DFT results

Q: What does r2SCAN+U give for W4RuMg3Ba8O24 (Pm-3m)?
A: The volume is 13.3 Å³/atom.

Task: estimate the r2SCAN result for Re2OsC (P-6m2).
Answer: density 19.61 g/cm³, energy above competing phases 34 meV/atom, cohesive energy 7.75 eV/atom and states at Fermi level 0.38 per eV per atom

Q: What does r2SCAN give for PtSi2 (Fm-3m)?
A: The phonon-limited resistivity at 300 K along the best direction in r2SCAN is 21.16 μΩ cm, the ratio of the highest to the lowest resistivity by direction in r2SCAN is 1.00, the phonon-limited resistivity at 77 K by Ziman's formula in r2SCAN is 3.62 μΩ cm, the rise of the phonon-limited resistivity with temperature at 300 K in r2SCAN is 0.371 % per K, the Drude lifetime of the electrons at 300 K in r2SCAN is 9.0 fs and the plasma energy in r2SCAN is 5.08 eV.

Task: estimate the r2SCAN result for Pa5Ni4In (P4/m).
Answer: Fermi velocity 2.61 10⁵ m/s

Task: estimate the r2SCAN+rVV10 result for Ca4SbBr5 (I41/amd).
Answer: shear modulus 13 GPa and Young's modulus 35 GPa

Task: estimate the r2SCAN result for TaMn (Pm-3m).
Answer: volume 14.1 Å³/atom

Task: estimate the HSE06 result for TaCuLi2Te2S2 (Cmm2).
Answer: formation energy -0.90 eV/atom

Q: What does a fit to the RPA's screening (on r2SCAN's bands) give for PbC2NH8I2Br (P1)?
A: The inverse range of the screening is 1.10 Å⁻¹.

Q: What does r2SCAN give for Hf4Ta3Mo4Os (R3m)?
A: The bulk modulus is 200 GPa.

Q: What does r2SCAN give for HfSr2O4 (Pbam)?
A: The density is 6.68 g/cm³, the energy above competing phases is 47 meV/atom and the cohesive energy is 6.46 eV/atom.

Task: estimate the r2SCAN result for Ru3BaO6 (Cmcm).
Answer: density 6.18 g/cm³, energy above competing phases 96 meV/atom and cohesive energy 5.26 eV/atom

Q: What does HSE06 give for CaSiB2O6 (R-3)?
A: The computed least direct gap is 7.96 eV.

Task: estimate the r2SCAN, for the best-conducting or the mean polarisation result for ZnLiKSbP (P4/nmm).
Answer: photon energy at which transitions between bands give an ε2 of 1 for the best-conducting or the mean polarisation 0.68 eV

Q: What does r2SCAN give for LiVO3 (lithium metavanadate) (R3c)?
A: The bulk modulus is 107 GPa.

Task: estimate the r2SCAN result for NaAs (Immm).
Answer: least plasma energy over polarisations 1.39 eV, ratio of the second-greatest to the greatest of the three principal plasma energies 0.21, share of sunlight that a flat surface absorbs 53 %, transmittance of daylight through a film 10 nm thick 71 %, plasmonic quality −ε1/ε2 at 555 nm 0.00 and reflectance at 555 nm 48 %

Q: What does an independent-particle absorption spectrum (r2SCAN, shifted to HSE06's gap) give for Ga8Ge2As8H9Cl8F (P3m1)?
A: The computed height of the onset of absorption above the band gap is 0.06 eV, the birefringence at 589 nm is 0.737 and the refractive index at 589 nm is 2.59.